Simulation summary

We ran G0W0@ωB97X-D3(BJ)//ωB97X-D3(BJ) on gaseous SnFCl (name: chlorofluorotin) and found that its electron binding energy of occupied level 1, numbered downward from the highest with degenerate levels taken together is 10.7 eV.
When a surface O atom (bonded to 2 H and Hf; donating an H bond to O; 0.1 Å above the adsorbate-free surface's top heavy atom) beside reacted 2,2,6,6-tetramethyl-3,5-heptanedione (enol) (split into C11H19O2 (on Hf) and H (on O)) on monoclinic HfO2(-111) hydroxylated to 2.3 bridged and 2.3 terminal OH groups/nm² (coverage 0.57 per nm²) is calculated with r2SCAN on r2SCAN+rVV10 geometries (remark: other products may be lower), the O Bader charge (ground state) is -1.30 e and the final-state Bader charge of O, including the core-hole charge is -0.87 e.
When the gas-phase conversion of Sc(OH)Cl2 to Sc(OH)2Cl via protonolysis by H2O with release of HCl is calculated with collision-limit rate theory on ωB97M-V//ωB97X-D3(BJ) (remark: this method missed its lab check on rates; no saddle was found, and the real rate may be far lower; the pair may be trapped as a complex), the base-10 logarithm of an upper bound on the probability of reaction per collision (100 °C, high-pressure limit) is -4.8, the base-10 logarithm of an upper bound on the probability of reaction per collision (200 °C, high-pressure limit) is -3.7, the base-10 logarithm of an upper bound on the probability of reaction per collision (300 °C, high-pressure limit) is -3.0 and the base-10 logarithm of an upper bound on the probability of reaction per collision (400 °C, high-pressure limit) is -2.5.
We ran r2SCAN + T-matrix and Boltzmann transport on a P-for-Zn substitution in ZnInGaO4 [R3m] (ordered model, charge +3, no free-carrier scattering, 1e20 defects/cm³, 300 K, relaxation-time approximation) (remark: this method missed its lab check on dopants that give free carriers; the defect's scattering is probably a little low; the real, disordered material conducts heat much less well) and found that its phonon mean free path at 50% cumulative thermal conductivity is 270 nm.
We ran DFT-r2SCAN on an O atom (bonded to 1 In and 2 Ga at 1.88 to 2.19 Å) in amorphous In-Ga-Zn oxide (In:Ga:Zn = 2:3:1) (defect-free, quenched sample 4) (remark: such values missed their lab check; a learned potential made the glass) and found that its ¹⁷O quadrupolar coupling constant C_Q is 6.12 MHz and its electric-field-gradient (EFG) asymmetry η is 0.35.
When Sr/W co-substituted Pca2₁ HfO2 (Sr on 3.12% of cation sites, W on 3.12% of cation sites) (stress-free, one quasi-random Hf30SrWO64 cell, single domain, axis 1 the long one and 3 along the polarization as counted from fluorite) is calculated with DFT (LDA) (remark: not checked against measurements), the piezoelectric strain constant d33 is -2.7 pm/V, the piezoelectric strain constant d31 is -2.4 pm/V, the piezoelectric strain constant d32 is -1.6 pm/V, the piezoelectric strain constant d15 is -1.8 pm/V, the piezoelectric strain constant d24 is 8.1 pm/V and the effective piezoelectric coefficient d33,f of a clamped film along c is -4.06 pm/V.
When the reaction AlH3F* + ZrF3* → ZrHF3* + AlH2F* on D0₂₃-structured ZrAl3(110) with Al termination is calculated with r2SCAN+rVV10//rev-vdW-DF2 (remark: the same calculation in rev-vdW-DF2 missed its lab check), the reaction barrier referenced to the separately adsorbed reactants is 0.31 eV.
When the reaction O-Mn(EtCp)* + H2 → O-MnH* + EtCpH (co-reactant's ligand exchange; following O-H* + Mn(EtCp)2 → O-Mn(EtCp)* + EtCpH; the grafted Mn is bonded to one O and one OH of the surface) on silanol-terminated SiO2(101) in the α-cristobalite structure, α_OH = 4.9 OH/nm² (single silanols only) (1.63 nm² cell) is calculated with rev-vdW-DF2//r2SCAN+rVV10 (remark: not checked against measurements), the binding energy before reaction (negative if bound) is -0.04 eV, the net reaction energy including product desorption, from separated reactants to separated products is 1.22 eV, the energy of reaction from isolated reactants to adsorbed products, before any product desorbs is 0.41 eV and the energy needed to release the adsorbed product into the gas phase is 0.81 eV.
When an O atom (bonded to 1 In and 3 Ga; to 1 In and 2 Ga without the defect; 2.65 Å from the defect) at an O vacancy holding one H (charge -1; as H on metal; the missing O was bonded to 4 Ga; nearest metals Ga at 1.4 Å, Ga at 1.8 Å, Ga at 2.3 Å, Ga at 2.5 Å and Ga at 3.3 Å) in a-In-Ga-O (cation ratio In:Ga = 1:5) is calculated with LAK on r2SCAN geometries (remark: such values missed their lab check; a learned potential made the glass; it may ionize in a larger cell; metals trap two of the electrons, and in HSE06 such forms are almost never as stable as charge +1), the ¹⁷O quadrupolar coupling constant C_Q is 2.96 MHz.
We ran r2SCAN+rVV10//rev-vdW-DF2 on the surface dissociation step CHOH* + * → COH* + H* on Al/Ru-terminated RuAl(110) (remark: not checked against measurements; the slab's lower magnetic state isn't used) and found that its ΔE_rxn (species adsorbed separately) is -0.82 eV.
We ran DFT-HSE06 on a B-for-O substitution in B-Ta2O5 [C2/c] (on the 8f site with 2 Ta neighbours at a mean 1.92 Å, with the pure elements as reservoirs) (remark: not checked against measurements) and found that its formation energy at the VBM for charge state +3 is -4.80 eV.
When diffusion of subsurface Si toward the Cu(100) surface (1.7 Si atoms/nm², from its most stable site 2.15 to 4.3 Å deep to that on the surface) is calculated with BEEF-vdW on rescaled rev-vdW-DF2 geometries (remark: not checked against measurements; metastable, as a structure with a displaced host atom lies over 1 eV lower; a whole plane shifted sideways, so it may depend on the slab's size; the saddle leads to a state with a displaced host atom; not the effective barrier, as the route passes a lower minimum that would trap the atom), the energy of the saddle point relative to the starting site, without zero-point energy is 0.05 eV.